First-principles data

compound; symmetry; system; theory; remark; substitution energy E_sub [eV]
Mg2Ag3Cd3; P-6m2; In_Cd, on 1 of 9 sublattice sites; PET-OMAD-S (machine-learned potential); -; 0.1
Co3Sn2Se2; R-3m; I_Se, on 1 of 8 sublattice sites; optB88-vdW; doubtful: it includes the strain energy of another functional's geometry; 1.4